Simulation summary

Task: estimate the r2SCAN meta-GGA result for IrBa$_3$O$_6$ (#12).
Answer: nearest neighbours (Ir–O) 1.94 Å and nearest neighbours (Ba–O) 2.55 Å

Q: What does r2SCAN meta-GGA give for Zn$_3$Rh$_4$Nb (#123)?
A: The electrons per atom (filled shells, Nb 4d) is 4.1, the band centre from the Fermi level (filled shells, Nb 4d) is -3.49 eV, the electrons per atom (filled shells, Rh 4d) is 8.6, the band centre from the Fermi level (filled shells, Rh 4d) is -2.65 eV, the electrons per atom (filled shells, Zn 3d) is 10 and the band centre from the Fermi level (filled shells, Zn 3d) is -7.09 eV.